DFT results

Q: What does r²SCAN and PBEsol+U give for stannite-type CCoTS?
A: The high-frequency dielectric constant ε<sub>∞</sub> is 12.8, the phonon contribution to the static permittivity is 1.83, the optical index n is 3.58, the birefringence Δn is 0.119, the reflectance in the transparent region below the gap is 0.317 and the clamped-ion polarisability is 29.5 Å³ per formula unit.

Q: What does HSE06 give for PbNa<sub>6</sub>O<sub>5</sub> in I4mm?
A: The high-frequency dielectric constant ε<sub>∞</sub> is 3.10, the optical index n is 1.76, the birefringence Δn is 0.031, the reflectance in the transparent region below the gap is 0.076 and the clamped-ion polarisability is 16.1 Å³ per formula unit.

Task: estimate the r²SCAN+U and HSE06 result for TaMnZn<sub>2</sub>O<sub>6</sub> in P1.
Answer: high-frequency dielectric constant ε<sub>∞</sub> 4.82, phonon contribution to the static permittivity 21.1, optical index n 2.19, birefringence Δn 0.153, reflectance in the transparent region below the gap 0.140 and clamped-ion polarisability 14.4 Å³ per formula unit

Q: What does HSE06 give for Sn3GeO8 in Immm?
A: The high-frequency dielectric constant ε<sub>∞</sub> is 3.95, the optical index n is 1.99, the birefringence Δn is 0.094, the reflectance in the transparent region below the gap is 0.109 and the clamped-ion polarisability is 16.2 Å³ per formula unit.

Task: estimate the HSE06 result for CoBiF<sub>6</sub> in P-1.
Answer: high-frequency dielectric constant ε<sub>∞</sub> 2.90, optical index n 1.70, birefringence Δn 0.067, reflectance in the transparent region below the gap 0.068 and clamped-ion polarisability 10.9 Å³ per formula unit

Q: What does r²SCAN and HSE06 give for Cu2(AsO4)Cl in P21/m?
A: The high-frequency dielectric constant ε<sub>∞</sub> is 3.63, the phonon contribution to the static permittivity is 4.06, the optical index n is 1.90, the birefringence Δn is 0.078, the reflectance in the transparent region below the gap is 0.097 and the clamped-ion polarisability is 12.5 Å³ per formula unit.

Task: estimate the HSE06 result for LaCaAsS in R3m.
Answer: high-frequency dielectric constant ε<sub>∞</sub> 7.67, optical index n 2.77, birefringence Δn 0.210, reflectance in the transparent region below the gap 0.220 and clamped-ion polarisability 17.5 Å³ per formula unit

Q: What does HSE06 give for cubic CABB?
A: The high-frequency dielectric constant ε<sub>∞</sub> is 4.36, the optical index n is 2.09, the birefringence Δn is 0.000, the reflectance in the transparent region below the gap is 0.124 and the clamped-ion polarisability is 44.7 Å³ per formula unit.